r2SCAN on r2SCAN+rVV10 geometries predicts that an As atom (bonded to 3 H, and to Zn of the surface) of intact adsorbed AsH3 on bare amorphous InGaZnO4 (coverage 0.86 per nm²) (remark: one small patch, and a learned potential made the glass) has a Bader charge of As (ground state) of 0.73 e, a Bader charge of As (with the core hole, counting its charge) of 0.50 e and an adsorbate's gain of Bader electrons with the core hole (which overstates the charge transfer) of 0.27.

DD-r2SCAN predicts that the (B_C–F_i) defect complex in 4H-silicon carbide (in its lowest form at each charge) (remark: not checked against measurements) has a lowest principal value of the elastic dipole (positive if it expands the crystal) (charge +2, Fermi level at the valence band top) of 5.2 eV, a middle principal value of the elastic dipole (positive if it expands the crystal) (charge +2, Fermi level at the valence band top) of 22.8 eV and a highest principal value of the elastic dipole (positive if it expands the crystal) (charge +2, Fermi level at the valence band top) of 30.2 eV.

r2SCAN+rVV10 predicts that Ni single atom on pristine GaSe monolayer, free-standing (at the transition state for passing through) has a deformation energy of the sheet of 0.79 eV.

ωB97M-V/C-PCM//B3LYP-D4 with no outer waters predicts that the ligand substitution [In(H2O)6]³⁺ + S2O3²⁻ → [In(S2O3)(H2O)5]⁺ + H2O in water (ligand, in any protonation state: thiosulfate) (remark: the same calculation in ωB97M-V/SMD missed its lab check) has a log10 of the binding constant at 25 °C of 26.5.

DFT-r2SCAN gives TiN (Fm-3m) (in shear on (001) along [110], other stresses relaxed) a distance between the Ti-N neighbours that the load stretches most (at 0% shear strain) of 2.116 Å, a distance between the Ti-N neighbours that the load stretches most (at 1.4% shear strain) of 2.116 Å, a distance between the Ti-N neighbours that the load stretches most (at 3.5% shear strain) of 2.118 Å, a distance between the Ti-N neighbours that the load stretches most (at 7% shear strain) of 2.124 Å, a distance between the Ti-N neighbours that the load stretches most (at 10.5% shear strain) of 2.134 Å and a distance between the Ti-N neighbours that the load stretches most (at 14% shear strain) of 2.150 Å.

transition-state theory on ωB97M-V//PBE0-D3(BJ) predicts that the gas-phase reaction BEtCl2 → BHCl2 + C2H4 (remark: not checked against measurements) has a log10 of the high-pressure rate constant in s⁻¹ (200 °C) of -7.7, a log10 of the high-pressure rate constant in s⁻¹ (300 °C) of -4.1 and a log10 of the high-pressure rate constant in s⁻¹ (400 °C) of -1.6.

DFT-r2SCAN predicts that a Zn atom (bonded to 4 O at 1.91 to 2.02 Å) in amorphous In-Ga-Zn oxide (In:Ga:Zn = 1:1:4) (defect-free, quenched sample 1) (remark: such values missed their lab check; a learned potential made the glass) has a quadrupole coupling C_Q of ⁶⁷Zn of 14.6 MHz and a field-gradient asymmetry η of 0.73.

RPBE on rescaled rev-vdW-DF2 geometries predicts that a single Zn-for-Pt substitution 1.0 Å under the terminating Si plane of PtSi(011) (axes b < a < c, Zn relaxes off the site) (remark: the same calculation in rev-vdW-DF2 missed its lab check on pure metals) has a substitution energy (Zn taken from solid Zn, Pt returned to solid Pt) of 1.49 eV and a segregation energy (from the like site 4.0 Å deep, negative if this site is favored) of -0.60 eV.

harmonic transition-state theory on RPBE//rev-vdW-DF2 predicts that the surface reaction SiF₂I₂* → SiFI₂* + F* on the Ni-terminated δ-Ni₂Si(100) surface (axes b < a < c) (remark: the path may rise further; only an estimate, as no saddle converged; further bonds break past the saddle) has a log10 of the forward rate constant in s⁻¹ (200 °C) of 8.6, a log10 of the forward rate constant in s⁻¹ (300 °C) of 9.2, a log10 of the forward rate constant in s⁻¹ (400 °C) of 9.7, a log10 of the backward rate constant in s⁻¹ (300 °C, per site at unit coverages) of 4.5 and a log10 of the reaction probability per collision from the gas (300 °C) of -4.6.

DD-PBE0 on r2SCAN+rVV10 geometries predicts that (N, F) co-doped SrHfO3 perovskite (1 N and 1 F on O sites per 8 f.u.) (lowest arrangement found, stress-free, space group P1) (remark: not checked against measurements) has a calculated band gap of 5.6 eV.

transition-state theory on r2SCAN+rVV10 predicts that the reaction O-H* + SiMe3(NEt2) → O-SiMe3* + HNEt2 (SiMe3(NEt2) = (diethylamino)trimethylsilane) on amorphous HfO2 surface with an OH density of 6.7 nm⁻² (1.19 nm² cell, gas at 10 Pa) (remark: this method missed its lab check on sticking probabilities; one patch of a glass that a learned potential made; the saddle covers only part of the step) has a Arrhenius activation energy of the reaction from the adsorbed state (250 °C) of 0.87 eV, a log10 of the prefactor of the reaction from the adsorbed state in s⁻¹ (250 °C) of 11.0, a log10 of the rate constant of the reaction from the adsorbed state in s⁻¹ (250 °C) of 2.6, a log10 of the reverse rate constant in s⁻¹ (250 °C) of -0.9 and a log10 of the reaction probability per collision (250 °C) of -6.9.

a collision-limit estimate on ωB97M-V//PBE0-D3(BJ) gives the gas-phase reaction SnH2Et2 → SnHEt2 + H (remark: not checked against measurements) a log10 of an upper bound on the high-pressure rate constant in s⁻¹ (200 °C) of -18.0, a log10 of an upper bound on the high-pressure rate constant in s⁻¹ (300 °C) of -11.9 and a log10 of an upper bound on the high-pressure rate constant in s⁻¹ (400 °C) of -7.6.

TASK predicts that an Si2N• center near the Si3N4/Si(001) interface (3.1 Å into the amorphous Si3N4 from interface 1) (remark: one site in one model; one charge is only metastable; the same calculation in HSE06 missed its lab check) has a transition level above valence band of Si (+1/0) of -1.94 eV.

ωB97M-V//ωB97X-D3(BJ) gives the gas-phase ion-pair formation e⁻ + HfOCl → HfO⁺ + Cl⁻ + e⁻ (remark: not checked against measurements) a thermochemical threshold energy at 0 K of 8.57 eV.

a collision-limit estimate on PBE0-D3(BJ) predicts that the gas-phase reaction Sr(OtBu)2 → Sr(OtBu) + OtBu (remark: not checked against measurements) has a log10 of an upper bound on the high-pressure rate constant in s⁻¹ (200 °C) of -22.4, a log10 of an upper bound on the high-pressure rate constant in s⁻¹ (300 °C) of -15.3 and a log10 of an upper bound on the high-pressure rate constant in s⁻¹ (400 °C) of -10.3.

B2GP-PLYP-D3(BJ)//ωB97X-D3(BJ) predicts that the NH2⁻ + ScBr2 fragmentation channel in DEA to gaseous ScBr2(NH2) (remark: not checked against measurements) has a thermochemical threshold energy at 0 K of 3.82 eV.